[r²SCAN+rVV10] Ca2Ni4AgSb3 [P-4m2, No. 115]: atomic volume = 19 A^3/atom